Simulation summary

MACE-MPA-0 (machine-learned potential) run on NbTe2 (niobium ditelluride) in P63/mmc (remark: doubtful: it includes the strain energy of another functional's geometry) finished: energy of formation = -0.48 eV per atom
DFT (LDA) run on In2GaAlSe6 in C2/c (remark: doubtful: it includes the strain energy of another functional's geometry) finished: energy of formation = -0.53 eV per atom
DFT-HSE06 run on CsNa2F3 in Immm finished: energy of formation = -2.75 eV per atom
DFT-PBEsol run on La4AsN3 in Pm-3m finished: energy of formation = -1.11 eV per atom
DFT-r2SCAN run on CrSi2 (chromium disilicide) in Fddd finished: energy of formation = -0.19 eV per atom [experiment: CrSi2 (C40, P6222): formation enthalpy = -24 kcal/mol, or -0.347 eV/atom]
rSCAN run on Ti6TlSnC2 in Fm-3m (remark: doubtful: it includes the strain energy of another functional's geometry) finished: energy of formation = -0.63 eV per atom
OFR2 run on WRhPt in Imm2 (remark: doubtful: it includes the strain energy of another functional's geometry) finished: energy of formation = -0.30 eV per atom
DFT-PBEsol run on CuAg3TiTe4 in I222 finished: energy of formation = -0.25 eV per atom
vdW-DF3-opt1 run on L12 NbRh3 (remark: doubtful: it includes the strain energy of another functional's geometry) finished: energy of formation = -0.55 eV per atom
DFT-HSE06 run on Zr3V3C in Fd-3m finished: energy of formation = -0.22 eV per atom
DFT-PBEsol run on Al5AsTe3Se in Imm2 finished: energy of formation = -0.27 eV per atom
rev-vdW-DF2 run on Mo2PtSe6 in C2/m finished: energy of formation = -0.47 eV per atom
DFT-PBEsol run on AsP in C2/m (remark: doubtful: it includes the strain energy of another functional's geometry) finished: energy of formation = 0.10 eV per atom
MACE-MPA-0 (machine-learned potential) run on CaSb in P63/mmc finished: energy of formation = -0.94 eV per atom
optB88-vdW run on Hf3N4 (hafnium(IV) nitride) in R-3m (remark: doubtful: it includes the strain energy of another functional's geometry) finished: energy of formation = -2.03 eV per atom
MACE-MPA-0 (machine-learned potential) run on Sc6WSb2 in P-62m finished: energy of formation = -0.45 eV per atom
DFT-r2SCAN run on In2Al3P3Sb2 in R3m finished: energy of formation = -0.35 eV per atom
PET-OMAD-S (machine-learned potential) run on Ca2Cu4Ga3Si in P-4m2 finished: energy of formation = -0.34 eV per atom
r2SCAN+SOC run on Zr3W3N4 in C2 (remark: doubtful: it includes the strain energy of another functional's geometry) finished: energy of formation = -0.83 eV per atom
DFT-r2SCAN run on Hf2ZrTiN4 in C2/m finished: energy of formation = -1.97 eV per atom
GAM run on SrAgTaS4 in P21/m finished: energy of formation = -0.85 eV per atom
DFT-r2SCAN run on ScHfRuCo in P4mm finished: energy of formation = -0.60 eV per atom
DFT-r2SCAN run on CaFeC in P4/nmm finished: energy of formation = -0.02 eV per atom
DFT (LDA) run on Sc3BiTe2 in I4/mmm (remark: doubtful: it includes the strain energy of another functional's geometry) finished: energy of formation = -1.06 eV per atom